Simulation summary

Formula, Space group, System, Functional, Remark, Result
solution-phase equilibrium [Bi(C2H3O2)(H2O)6]²⁺ ⇌ [Bi(C2H3O2)(OH)(H2O)4]⁺ + H⁺ + H2O (solvent: water), -, "ligand, in any protonation state: acetate", PBE0-D3(BJ)/SMD//B3LYP-D4 with 12 explicit outer waters, the same calculation in ωB97M-V/SMD missed its lab check; the method's mean absolute error on like measurements is 2.2 log units; a structure keeps a stray imaginary mode, pKa at 25 °C 0.6
Ru, P63/mmc, "F off-centre on a vacant Ru site, 96-site supercell", r²SCAN, -, Bader charge of F -0.68 e; shortest F-Ru distance 2.15 Å; displacement of F off the lattice site 0.73 Å; coordination number of F 3; relaxation volume 0.2 Å³; lowest principal value of the elastic dipole tensor -1.3 eV
bare (111)-oriented copper surface, -, "B atom (in BH2; bonded to 2 H, and to 3 Cu of the surface) of the adsorbed product of the step BH3 → BH2* + H*, coverage 1.14 per nm²", r2SCAN+rVV10, the product may have lower forms, shortest bond length B-H 1.19 Å; longest bond length B-H 1.27 Å; shortest bond length B-Cu (to the surface) 2.01 Å; longest bond length B-Cu (to the surface) 2.12 Å; height above the adsorbate-free surface's top heavy atom 1.5 Å
SnF4(001), -, "reaction Sn(OCH3)2* + F* + CH3OH(g) → Sn(OCH3)3* + HF(g) at a top Sn atom (originally bonded to 6 F), 1.65 nm² cell", r2SCAN+rVV10, not checked against measurements, reaction energy of the ligand's uptake 0.21 eV
cubic Al, #225, "atomic H_ads on the (111) face, unreconstructed, with the B step (close-packed, with a triangular microfacet), on the vicinal (332) surface with terraces 13.1 Å wide, one H per 8.5 Å of step, with H at the step, bonded to 2 Al of the step's edge", PBEsol, converged only to about 0.04 eV, change in the work function from the clean surface's -0.01 eV
antiparallel bilayer of CdI2-type ZnCl2 in AbC CbA stacking, -, "sites lettered from the bottom, anions in capitals", rev-vdW-DF2, not checked against measurements, energy relative to AbC AcB stacking 45.85 meV per unit cell; interlayer spacing between the facing atomic planes 3.592 Å
an O vacancy near the interface of amorphous SiO2 on β-Ga2O3(010), -, "0.4 Å into the amorphous SiO2 from interface 1, at a site bonded to 2 Ga + 1 Si, Fermi level at the VBM of β-Ga2O3, against O2 molecules", r²SCAN, one site in one model; not converged with the cell's size; not checked against measurements, formation energy (charge +2) 0.25 eV; formation energy (charge +1) 3.00 eV
tungsten at the coherent interface between Rh(111) and Ru(0001), -, "one solute atom per 0.75 nm², matched at 1:1 surface cells, rotated by 0°, Ru strained by -0.6% and -0.6%", PBEsol, "not checked against measurements; an idealized interface, with no sites tried inside the Ru", segregation energy from a substitutional site in bulk Rh (negative if bound) (most stable site) 0.16 eV
gas-phase dissociative electron attachment e⁻ + Ti(GeH3)(NMe2)3 → Ti(GeH3)(NMe2)2 + NMe2⁻, -, -, r2SCAN-D4//ωB97X-D3(BJ), not checked against measurements, thermochemical threshold energy at 0 K 3.16 eV
C on O's site with added H near the interface of amorphous Al2O3 on amorphous InGaZn4O7, -, 0.3 Å into the amorphous Al2O3 from interface 1, HISS, one site in one model; one charge is only metastable; the same calculation in HSE06 missed its lab check, transition level above valence band of amorphous InGaZn4O7 (+1/0) 3.41 eV
monoclinic ZrO2, -, "pair made of Ga at the Zr position and Nb at the Zr position (GaZr–NbZr), charge -1, spin 1/2, about C1 symmetry, nucleus: Ga with 5 O at 1.93 to 2.09 Å, part of the defect, 3.15 Å from the atom with the most spin", PBEsol on HSE06 geometries, -, net spin on the atom (in its Voronoi cell) 0.010 electrons
amorphous InGaZnO4 generated with a cooling rate of 270 K/ps, -, "O atom (bonded to 1 In and 2 Ga; 3.00 Å from the defect) at interstitial H (charge +1; as a hydroxyl; nearest metals Ga at 2.4 Å, Zn at 2.5 Å, Ga at 3.2 Å, Ga at 3.3 Å and In at 3.4 Å)", r²SCAN, "not checked against measurements; a learned potential made the glass; without the cell's charged background, about 0.2 eV higher per unit of positive charge; with the core hole its sign may differ", initial-state O 1s binding-energy shift (relative to its element's mean in the defect-free film) 0.79 eV; initial-state O 1s binding-energy shift (relative to the same atom without the defect) 0.18 eV
amorphous-phase HfOF2, -, "reaction Hf(CO)2* + 4 F* → Hf vacancy + HfF4(CO)2(g) at a top Hf atom (originally bonded to 6 F), 1.39 nm² cell", RPBE//r2SCAN+rVV10, not checked against measurements; a state may be metastable; one site of one small amorphous model, desorption energy of the etch product 0.21 eV
cubic TaC, #225, "in tension along [111], other stresses relaxed", r²SCAN, past the first instability in r2SCAN, "transverse strain (perpendicular to the load and to [1-10], at 27.5% tensile strain) -4.9 %; transverse strain (perpendicular to the load and to [1-10], at 30% tensile strain) -5.5 %; transverse strain (perpendicular to the load and to [1-10], at 32.5% tensile strain) -6.1 %; transverse strain (perpendicular to the load and to [1-10], at 35% tensile strain) -6.8 %; transverse strain (perpendicular to the load and to [1-10], at 37.5% tensile strain) -7.3 %; transverse strain (perpendicular to the load and to [1-10], at 40% tensile strain) -7.9 %"
inward diffusion of F at the Ir(111) surface, -, "the most weakly bound atom of an adsorbed layer of 10.3 F atoms/nm² (6 per cell), with the others left on the surface, from its most stable site on the surface to that 2.15 to 4.3 Å deep", BEEF-vdW on rescaled rev-vdW-DF2 geometries, not checked against measurements; the saddle leads to a state with a displaced host atom, overall barrier (without zero-point energy) 6.02 eV
GaN, -, "Au at the Ga position (AuGa), charge 0, spin 1, about Cs symmetry, nucleus: Au with 4 N at 2.12 to 2.20 Å, part of the defect and with the most spin", PBEsol on HSE06 geometries, "transition-metal guests' couplings missed their lab check; the ground state is unsure; the orbital term is left out, and may be large", isotropic ¹⁹⁷Au hyperfine coupling a -37.2 MHz; axial ¹⁹⁷Au hyperfine coupling b (A∥ = a + 2b) -5.13 MHz